Simulation summary

Compound, Symmetry, Theory, Volume [Å³ per atom]
AgLi5Cl6, P-3m1, PBEsol, 17.0